Calculated properties

transition-state theory on HSE06-D3(BJ)//r2SCAN+rVV10 run on amorphous SiO2 with 4.1 OH/nm², reaction MoOF4 → MoOF3* + F* at a full inhibitor layer of bis(dimethylamino)dimethylsilane (bound by SiMe2(NMe2)2 + H* → SiC4H12N* + C2H7N; 2.1 per nm²), 1.45 nm² cell, gas at 10 Pa (remark: not checked against measurements; from a constrained structure, not a true saddle; one patch of a glass that a learned potential made; the slab has a lower form; with estimated vibrations) finished: log10(k/s⁻¹) from the adsorbed state at 400 °C = -0.1
transition-state theory on rev-vdW-DF2//r2SCAN+rVV10 run on amorphous HfO2 with 6.7 OH/nm², reaction O-H* + HfCp2Me2 → O-Hf(C5H5)Me2* + CpH (HfCp2Me2 = bis(cyclopentadienyl)dimethylhafnium) at a full inhibitor layer of (dimethylamino)trimethylsilane (bound by SiMe3(NMe2) + H* → SiC3H9* + C2H7N; 2.5 per nm²), less one molecule per cell,, 1.19 nm² cell, gas at 10 Pa (remark: not checked against measurements; from a constrained structure, not a true saddle; one patch of a glass that a learned potential made; with estimated vibrations) finished: log10(k/s⁻¹) from the adsorbed state at 250 °C = -11.1
transition-state theory on HSE06-D3(BJ)//r2SCAN+rVV10 run on amorphous Si3N4 with 4.3 NH2 and 4.3 NH per nm², reaction [C5HF6O2]* + Hf(NMe2)4 → NMe2* + [C5HF6O2]Hf(NMe2)3 (Hf(NMe2)4 = tetrakis(dimethylamido)hafnium) at a full inhibitor layer of hexafluoroacetylacetone (enol) (bound by Hhfac + NH2* → C5HO2F6* + NH3; 1.7 per nm²), less one molecule per cell,, 1.16 nm² cell, gas at 10 Pa (remark: not checked against measurements; from a constrained structure, not a true saddle; its edge-sharing tetrahedra may be unusually reactive; one patch of a glass that a learned potential made; the slab has a lower form; with estimated vibrations) finished: log10(k/s⁻¹) from the adsorbed state at 250 °C = -16.9
transition-state theory on rev-vdW-DF2//r2SCAN+rVV10 run on clean Ru(0001) surface, reaction Mo(NtBu)2(NMe2)2 → Mo(NtBu)(NMe2)2* + NtBu* (Mo(NtBu)2(NMe2)2 = bis(tert-butylimido)bis(dimethylamido)molybdenum), 1.57 nm² cell, gas at 10 Pa (remark: this method missed its lab check on sticking probabilities; other bonds change too; with estimated vibrations) finished: log10(k/s⁻¹) from the adsorbed state at 250 °C = 10.7
transition-state theory on HSE06-D3(BJ)//r2SCAN+rVV10 run on amorphous Al2O3 with 7.2 OH/nm², reaction [C6H4N3]* + MoCl5 → Cl* + [C6H4N3]MoCl4 at a full inhibitor layer of benzotriazole (bound by benzotriazole + OH* → C6H4N3* + H2O; 3.6 per nm²), less one molecule per cell,, 1.11 nm² cell, gas at 10 Pa (remark: not checked against measurements; from a constrained structure, not a true saddle; one patch of a glass that a learned potential made; the slab has a lower form; the true top may be higher; with estimated vibrations) finished: log10(k/s⁻¹) from the adsorbed state at 400 °C = 1.7
transition-state theory on rev-vdW-DF2//r2SCAN+rVV10 run on clean TiN(100), reaction HfCp2Cl2 → Hf(C5H5)2Cl* + Cl* (HfCp2Cl2 = dichlorobis(cyclopentadienyl)hafnium), 1.16 nm² cell, gas at 10 Pa (remark: this method missed its lab check on sticking probabilities) finished: log10(k/s⁻¹) from the adsorbed state at 250 °C = 6.9
transition-state theory on optB88-vdW//r2SCAN+rVV10 run on clean W(110) surface, reaction Si2Cl6 → Si2Cl6* (between the inhibitors) at a full inhibitor layer of (dimethylamino)trimethylsilane (bound by SiMe3(NMe2) → SiC5H14N* + ½ H2; 2.0 per nm²), 1.48 nm² cell, gas at 10 Pa (remark: not checked against measurements; from a constrained structure, not a true saddle; the inhibitors move aside, over an unknown barrier; the top may be a constrained point on the way into the layer; with estimated vibrations) finished: log10(k/s⁻¹) from the adsorbed state at 400 °C = 1.1
transition-state theory on rev-vdW-DF2//r2SCAN+rVV10 run on clean Cu(111) surface, reaction Hf(NMe2)4 → Hf(NMe2)3* + NMe2* (Hf(NMe2)4 = tetrakis(dimethylamido)hafnium) at a full inhibitor layer of iodoethane (bound by EtI → C2H5* + I*; 2.7 per nm²), 1.48 nm² cell, gas at 10 Pa (remark: not checked against measurements; an unconfirmed saddle; the inhibitors move aside, over an unknown barrier; with estimated vibrations) finished: log10(k/s⁻¹) from the adsorbed state at 250 °C = -7.0